Calculated properties

We ran HSE06 on a germanium-on-oxygen substitution (Ge_O) in rutile SnO2 in P4_2/mnm (substituted fraction x = 1/16) and found that its length of lattice vector c is 3.272 Å, its mean dopant–neighbour distance over the 3 closest atoms is 2.295 Å and its change in average atomic volume is 6.846 %.